DFT results

At the GGA-PBEsol level, the (001) surface plane of rutile-type osmium dioxide (11.2 Å thick film) shows a workfunction of 4.16 eV.
According to r²SCAN, As4 B5 P4 Sc3 (space group Pm) (remark: doubtful: it includes the strain energy of another functional's geometry) has a formation enthalpy of -0.37 eV per atom.
According to PBE+D3(BJ), a sheet of S1 Se3 Sn1 V1 (space group Cm) (layer count 1) has a cleavage energy of 0.45 J/m².
At the HSE06@PBE level, a sheet of Mo1 Se3 Te1 W1 (space group P2/m) (layer count 1) shows a calculated band gap of 1.91 eV.